Computed values

a vacant O site near the interface of SiO$_{2}$ on both polar faces of GaN (3.6 Å deep in a-SiO$_{2}$ on Ga-face GaN (0001), interface 1, 2 Si neighbours) was studied in HSE06 (remark: one site in one model; a nearby site is lower; a lower state of another sort isn't counted; not converged with the cell's size; this method missed its lab check), where its E$_{t}$ − E$_{v}$ (+2/0), GaN equals 2.37 eV, its E$_{C}$ − E$_{t}$ (+2/0, GaN) equals 0.84 eV, its defect level (+2/0) above E$_{V}$ of a-SiO$_{2}$ equals 3.43 eV and its E$_{CBM}$(a-SiO$_{2}$) − ε(+2/0) equals 4.04 eV.
$\mathrm{Pt_{i}}$ in β-Ga$_{2}$O$_{3}$ was studied in r2SCAN with HSE06 band edges (remark: a lower state may be missing; such peaks were too low in GaN), where its E$_{em}$ (radiative h⁺ capture, initial charge 0) equals 1.38 eV.
Pivalic acid adsorbed on amorphous Al$_{2}$O$_{3}$ with 7.2×10¹⁴ OH/cm² (1.11 nm² slab cell, gas phase at 10 Pa) was studied in transition-state theory on ωB97M-V//r2SCAN+rVV10 (remark: not checked against measurements; includes a surface proton's move; one patch of a glass that a learned potential made; the slab has a lower form), where its lg θ$_{eq}$ for molecular adsorption at 250 °C, with no reactions considered equals -0.3.
Within B2GP-PLYP-D3(BJ)//ωB97X-D3(BJ), the gas-phase dissociative ionization e⁻ + GaMe2(OAc) → GaMe(OAc) + CH3⁺ + 2 e⁻ (remark: not checked against measurements) is found to have a thermochemical threshold E$_{th}$(0 K) of 13.07 eV.
Within LAK, hexagonal close-packed Ti (cell and coordinates from the r²SCAN meta-GGA) (remark: the lattice has imaginary phonons at 295 K in one or more functionals) is found to have a ρλ along the a axis at constant λ of 13.2 ×10⁻¹⁶ Ω m², a product of bulk resistivity and electron mean free path for current along c, with constant mean free path of 10.8 ×10⁻¹⁶ Ω m² and a ratio λ/⟨σ⟩ of mean free path to direction-averaged conductivity (constant λ) of 12.3 ×10⁻¹⁶ Ω m².
Within ωB97M-V//ωB97X-D3(BJ), the gas-phase ion-pair formation e⁻ + InH(NMe2)2 → InH(NMe2)⁺ + NMe2⁻ + e⁻ (remark: not checked against measurements) is found to have a thermochemical threshold E$_{th}$(0 K) of 8.49 eV.
Within scalar-relativistic LDA, a system of two uncharged Fe atoms in free space (pair energy minus the sum of the isolated-atom energies, lowest state found) (remark: not checked against measurements) is found to have a two-body interaction energy at 0.25 Å separation of 7351.1 eV, a two-body interaction energy at 0.3 Å separation of 4722.2 eV, a two-body interaction energy at 0.35 Å separation of 3202.7 eV, a two-body interaction energy at 0.4 Å separation of 2270.1 eV, a two-body interaction energy at 0.45 Å separation of 1586.6 eV and a two-body interaction energy at 0.5 Å separation of 1100.7 eV.
the reaction Mo(EtCp)2* → Mo(EtCp)* + (EtCp)* on Mo(110) was studied in rev-vdW-DF2 (remark: this method missed its lab check), where its activation energy (E$_{a}$) relative to the adsorbed reactant state equals 0.48 eV.
Within rev-vdW-DF2, CH$_{4}$ on Ru(0001) is found to have an intra-adsorbate C–H bond length of 1.10 Å.
the aqueous [MoO$_{3}$Cl$_{2}$(H$_{2}$O)]²⁻ ion (singlet state, octahedral geometry) was studied in ωB97M-V/SMD//B3LYP-D4 with 12 explicit outer waters, where its summed IAO partial charge of the outer waters equals -0.39 e.
1/2[1$\bar{1}$0](111) slip in AsGa (F$\bar{4}$3m) (shuffle set, free-hole concentration of 2×10²⁰ cm⁻³) was studied in LDA on r2SCAN geometries (remark: not checked against measurements), where its unstable stacking energy, atoms relaxed laterally as well as along the fault normal equals 1097 mJ/m².
the gas-phase dissociative ionization e⁻ + CF2 → CF + F⁺ + 2 e⁻ was studied in B2GP-PLYP-D3(BJ)//ωB97X-D3(BJ) (remark: this method's mean absolute error is over its lab check's limit), where its thermochemical threshold E$_{th}$(0 K) equals 22.56 eV.
Within PBE0-D3(BJ)//ωB97X-D3(BJ), the gas-phase dissociative electron attachment e⁻ + InCl3(NMe3) → InCl2(NMe3) + Cl⁻ (remark: not checked against measurements) is found to have a thermochemical threshold E$_{th}$(0 K) of 0.49 eV.
bcc W asymmetric Σ75 (3 $\bar{4}$ 0)/(2 $\bar{1}$1 10) GB, 52.2° misorientation, with interstitial C (MLIP stability rank 43/135 (rank 1 most stable), solute coverage 0.66 atoms/nm²) was studied in r2SCAN + Landauer transport (remark: this method missed its lab check on pure metals' clean boundaries), where its added area-specific resistance vs. the undoped boundary equals 0.040 fΩ m², its RA equals 1.66 fΩ m², its R̄ (incident from (3 $\bar{4}$ 0) grain) equals 57.3 %, its R̄ (incident from (2 $\bar{1}$1 10) grain) equals 57.8 % and its Landauer G/A equals 0.3463 ×10¹⁵ S/m².
An O atom (neighbours In at 2.18 Å (which has 5 O), In at 2.20 Å (6 O), In at 2.28 Å (4 O), In at 2.30 Å (6 O); 5.05 Å from the defect) at an O vacancy (charge +1; the missing O was bonded to 2 In and 2 Zn; nearest metals In at 2.0 Å, Zn at 2.2 Å, Zn at 2.6 Å, In at 3.2 Å and In at 3.5 Å) in amorphous indium gallium zinc oxide with an atomic ratio of In:Ga:Zn = 4:2:3 was studied in HSE06 on r2SCAN geometries (remark: not checked against measurements; a learned potential made the glass; it may ionize in a larger cell; this form is never the stable one in HSE06), where its Fermi contact coupling A$_{iso}$ of ¹⁷O equals -102 MHz, its ¹⁷O HFC tensor principal value of least magnitude equals -92.0 MHz, its ¹⁷O hyperfine principal value (intermediate in magnitude) equals -93.0 MHz and its principal ¹⁷O HFCC (largest in magnitude) equals -119 MHz.
the gas-phase dissociation RuCpMe⁺ → RuMe⁺ + Cp was studied in ωB97M-V//ωB97X-D3(BJ) (remark: not checked against measurements; a ground state's spin is unsure), where its reaction energy for dissociation at 0 K equals 4.46 eV.
AlAu (P2$_{1}$/m) ((101) single crystal, in-plane transport perpendicular to [010], fully diffuse surface scattering (p = 0)) was studied in r2SCAN + a Boltzmann size-effect model (remark: not checked against measurements; its bulk resistivity comes from a calculation that missed its lab check), where its ρ(295 K) of a square wire, w = h = 5 nm equals 42.4 μΩ-cm, its ρ(295 K) of a square wire, w = h = 10 nm equals 27.7 μΩ-cm and its ρ(295 K) of a square wire, w = h = 20 nm equals 20.0 μΩ-cm.
Within HSE06-D3(BJ)//r2SCAN+rVV10, the reaction Hf* + 4 Cl* + THF(g) → Hf vacancy + HfCl4(THF)(g) at a top Hf atom (originally bonded to 4 O and 3 Cl) on chlorinated m-HfO$_{2}$($\bar{1}$11) with 9.2 Cl/nm² (cell area 1.31 nm²) (remark: not checked against measurements; includes the strain of a crowded layer; may include a rearrangement of the surface) is found to have an overall reaction energy, normalised to the number of atoms removed of 0.97 eV.
the Sc–Hf pair (neutral atoms, isolated) (pair energy minus the sum of the isolated-atom energies, lowest state found) was studied in scalar-relativistic r2SCAN (remark: not checked against measurements), where its two-body interaction energy at 0.3 Å separation equals 8568.1 eV, its two-body interaction energy at 0.35 Å separation equals 5707.3 eV, its two-body interaction energy at 0.4 Å separation equals 3904.1 eV, its two-body interaction energy at 0.45 Å separation equals 2717.3 eV, its two-body interaction energy at 0.5 Å separation equals 1937.3 eV and its two-body interaction energy at 0.6 Å separation equals 1056.9 eV.
Within RPBE, the coincidence interface of Ru(0001) with bcc Ta(110) (CSL-type match of 6:5 surface cells, in-plane rotation 19.5°, Ta strain 0.2% and -1.8%) (remark: not checked against measurements; an idealized interface) is found to have a work of separation between the interfacial Ru layer and the rest of the Ru of 4.03 J m-2.
a Si dangling bond (backed by three O) near the interface of SiO2 on Si0.75Ge0.25(110) strained to Si (4.3 Å into the amorphous SiO2 from interface 2, total charge 0, reaction: Si• + NH3 → Si-NH2 + H) was studied in LC-ωPBE (remark: one path at one site in one model; the bonds that change differ from those named; an end point may not be fully relaxed; not checked against measurements), where its transition-state energy relative to the isolated neutral dangling bond and gas-phase NH$_{3}$ equals 0.49 eV.
sphalerite-type GaN with Sc occupying 16.7% of the cation sublattice (fully relaxed Ga$_{40}$Sc$_{8}$N$_{48}$ supercell, one special quasi-random structure) was studied in r2SCAN+rVV10, where its volume/cation equals 23.58 Å^3.
Within r2SCAN + Kubo-Greenwood on PBEsol geometries, random vacancies on the Mo sublattice of AlMo$_{3}$ (Pm$\bar{3}$n) (concentration 16% on the molybdenum sublattice, 12.0 per 100 sites overall, frozen ions, orientationally averaged) (remark: not checked against measurements) is found to have an electrical resistivity in the T → 0 limit of 161 μΩ-cm and a residual resistivity per unit defect concentration of 13 μΩ cm per % of sites.
the HF pathway for Si–O cleavage of the SiO_xN_y model cluster SiF$_{3}$-OSi(NH$_{2}$)$_{3}$ in water (extra explicit waters: 3, etchant: 1 M, mechanism: associative, path: alternative to the lowest found) was studied in PBE0-D3(BJ)/SMD//B3LYP-D4 (remark: this method missed its lab check), where its ΔG‡ at 25 °C (maximum rise in G from the reactants or any prior minimum) equals 39.8 kJ/mol.
an intermediate of the gas-phase silylation Ir(EtCp)(cod) + SiH4 → Ir(SiH3)(cod) + EtCpH (singlet, whose only reacting bonds are the old Ir-C and the new Ir-Si; EtCpH: 1-ethylcyclopentadiene, cod: 1,5-cyclooctadiene) was studied in PW6B95-D3(BJ)//ωB97X-D3(BJ) (remark: not checked against measurements), where its enthalpy relative to the separated reactants at 298 K equals 45.1 kJ/mol.
$\mathrm{Sn_{In}}$ in GaInO$_{4}$Zn (P2/m) (Ga and Zn ordered in rows, charge +1, on the In site with 6 O at 2.17 to 2.23 Å, atom: Sn with 6 O at 2.08 to 2.13 Å, part of the defect) was studied in PBEsol ΔSCF on r2SCAN geometries (remark: such values missed their lab check, which had only other elements), where its Sn 3d BE shift referenced to the tin-on-gallium defect with charge +1 equals -0.28 eV.
Within r2SCAN+rVV10, polar orthorhombic (Pca21) HfO2 with Al on 3.12% of the cation sites and Ta on 3.12% of the cation sites (stress-free, one quasi-random Hf30AlTaO64 cell) (remark: not checked against measurements) is found to have an average ion-clamped dielectric constant ε$_{∞}$ of 4.73.
the reaction CCC* → C2* + C* on the Si-terminated tetragonal WSi$_{2}$(112) surface was studied in harmonic transition-state theory on RPBE//rev-vdW-DF2 (remark: the surface itself rearranges), where its log10 of the forward rate coefficient in s⁻¹ at 200 °C equals -7.3, its log10 of the forward rate coefficient in s⁻¹ at 300 °C equals -3.8, its log10 of the forward rate coefficient in s⁻¹ at 400 °C equals -1.2 and its log10 of the reverse reaction rate per site in s⁻¹ at unit coverages and 300 °C equals 4.2.
L12 AlNi$_{3}$ was studied in optB88-vdW//rev-vdW-DF2, where its enthalpy of formation at 298 K (harmonic approximation) equals -0.437 eV/atom.
Ge–Si bond cleavage in GeH(SiH$_{3}$)F-SiH$_{3}$ (a cluster model of SiGe) by HF in aqueous solution (plus 3 explicit H2O, etchant conc. 1 M, proceeding associatively) was studied in B3LYP-D4/C-PCM (remark: this method missed its lab check; ωB97M-V's barriers for Ge and SiGe are far above those from measured etch rates), where its Gibbs free energy rise ΔG (25 °C, between the two barrier-defining points of ωB97M-V) equals 167.8 kJ/mol.
An F atom (bonded to Si of the surface) of reacted BF3 (split into CH3BF2 (with CH3 from the slab, with no bond to the surface) and F (on Si)) on amorphous SiO$_{2}$ with 4.1 Si-CH$_{3}$ groups/nm² (adsorption density 0.69 nm⁻²) was studied in PBEsol ΔSCF on r2SCAN+rVV10 geometries (remark: not checked against measurements; one small patch, and a learned potential made the glass; other products may be lower), where its ΔE$_{B}$(F 1s) relative to B-bonded F in BF$_{3}$ gas equals -3.18 eV.
Within DD-PBE0 on HSE06 geometries, $\mathrm{Va_{Si}}$ in zircon-type HfO$_{4}$Si (charge +1, spin 3/2, about Cs symmetry, nucleus: Si with 5 O at 1.65 to 1.78 Å, part of the defect, 3.28 Å from the atom with the most spin) (remark: this charge is never the stable one; a lower, rearranged state exists; the state is in doubt; the ground state is unsure) is found to have a local spin population from Voronoi analysis of -0.017 electrons.